DFT results

MoCo (Pmma, no. 51) by r2SCAN+rVV10 -> volume 13 A^3/atom